DFT results

[r²SCAN+rVV10 with HSE06 band edges] interface between RuAl(110) and NaCl(110): electron barrier = 2.73 eV
[r²SCAN+rVV10 with HSE06 band edges] interface between Ti(0001) and layered boron nitride-structured BN(0001): electron barrier = 2.50 eV
[r²SCAN with HSE06 band edges] Zr3In on 6H-SiC(000-1) (remark: this method failed its lab check): electron barrier = 0.75 eV, hole barrier = 2.16 eV
[r²SCAN+rVV10 with HSE06 band edges] Fd-3m SrPd2(100) on P4/mbm RbAlF4(001) (remark: this method failed a lab check: a barrier's change between two metals on one substrate): electron barrier = 1.49 eV, hole barrier = 8.17 eV
[r²SCAN+rVV10 with HSE06 band edges] film of hexagonal YCu5(10-10) on orthorhombic perovskite BaTiO3(100) (remark: this method failed a lab check: a barrier's change between two metals on one substrate): electron barrier = 0.20 eV, hole barrier = 3.31 eV
[r²SCAN with hybrid band edges] Ga0.7Al0.3O1.5–GaN interface (remark: a learned potential made the glass; this method failed a lab check: barrier for electrons): electron barrier = 1.011 eV
[r²SCAN+rVV10 with HSE06 band edges] film of orthorhombic MoGe2(001) on cubic HfO2(111) (remark: this method failed a lab check: a barrier's change between two metals on one substrate): electron barrier = 1.73 eV, hole barrier = 3.70 eV
[DFT-HSE06] O as an interstitial at the interface of TiGe2(010) on Ge(001), 1.24×10¹⁴ per cm² (remark: another sort of site lies lower; an idealized interface; the same calculation in r2SCAN failed its lab check): electron barrier = 0.69 eV, hole barrier = 0.06 eV
[r²SCAN with HSE06 band edges] BeTe(110) contacted by SnP3 (remark: this method failed its lab check): electron barrier = 1.64 eV, hole barrier = 0.76 eV
[r²SCAN+rVV10 with HSE06 band edges] Pm-3m ZrRu(110) on Cmc21 Si2N2O(010) (remark: this method failed a lab check: a barrier's change between two metals on one substrate): electron barrier = 3.27 eV, hole barrier = 3.38 eV
[r²SCAN+rVV10 with HSE06 band edges] Ru(0001) on ZnF2(110) (rutile structure): electron barrier = 1.75 eV
[r²SCAN+rVV10 with HSE06 band edges] film of hexagonal Zn(0001) on orthorhombic Sn2S3(001) (remark: this method failed a lab check: a barrier's change between two metals on one substrate): electron barrier = 0.30 eV, hole barrier = 0.92 eV
[r²SCAN with HSE06 band edges] Si(111) contacted by PtGa2 (remark: this method failed its lab check): electron barrier = 0.72 eV, hole barrier = 0.39 eV
[r²SCAN with HSE06 band edges] Si(111) contacted by Zn: electron barrier = 0.74 eV, hole barrier = 0.38 eV [experiment: Zn on Si: Schottky barrier for electrons = 0.75 eV (300 K, n-type), Schottky barrier for holes = 0.5 eV (p-type)]
[r²SCAN with HSE06 band edges] α-Ga2O3(0001) contacted by VGe2 (remark: this method failed its lab check): electron barrier = 0.69 eV, hole barrier = 3.93 eV
[r²SCAN with HSE06 band edges] 6H-SiC(0001) contacted by PdSb2 (remark: this method failed its lab check): electron barrier = 1.34 eV, hole barrier = 1.57 eV
[r²SCAN with HSE06 band edges] Ge(110) contacted by Ca2In (remark: this method failed its lab check): electron barrier = 0.49 eV, hole barrier = 0.16 eV
[r²SCAN+rVV10 with HSE06 band edges] 1L GaSe supported on Mo(110) (remark: this method failed a lab check: a barrier's change between two contacts, against spectra): electron barrier = 0.974 eV, hole barrier = 2.014 eV
[r²SCAN+rVV10 with HSE06 band edges] film of tetragonal MoSi2(001) on cubic ZrOS(110) (remark: this method failed a lab check: a barrier's change between two metals on one substrate): electron barrier = 0.79 eV, hole barrier = 2.69 eV
[r²SCAN+rVV10 with HSE06 band edges] P-6m2 NbN(10-11) on C2/c Y2MoO6(110) (remark: this method failed a lab check: a barrier's change between two metals on one substrate): electron barrier = 0.32 eV, hole barrier = 3.01 eV
[r²SCAN+rVV10 with HSE06 band edges] film of cubic Fe(100) on tetragonal Cu2HgGeS4(001) (remark: this method failed a lab check: a barrier's change between two metals on one substrate): electron barrier = 0.59 eV, hole barrier = 0.49 eV
[r²SCAN+rVV10 with HSE06 band edges] Fm-3m TbAs(100) on P-4m2 InGaAs2(001) [zincblende (100)] (remark: this method failed a lab check: a barrier's change between two metals on one substrate; 4f levels left out): electron barrier = 0.56 eV, hole barrier = 0.00 eV
[r²SCAN+rVV10 with HSE06 band edges] film of rhombohedral Ti2O3(0001) on antifluorite K2S(111) (remark: this method failed a lab check: a barrier's change between two metals on one substrate): electron barrier = -0.11 eV, hole barrier = 3.47 eV
[r²SCAN+rVV10 with HSE06 band edges] film of cubic AuZn(111) on rhombohedral Ga2O3(0001) (remark: this method failed a lab check: a barrier's change between two metals on one substrate): electron barrier = 1.13 eV, hole barrier = 3.51 eV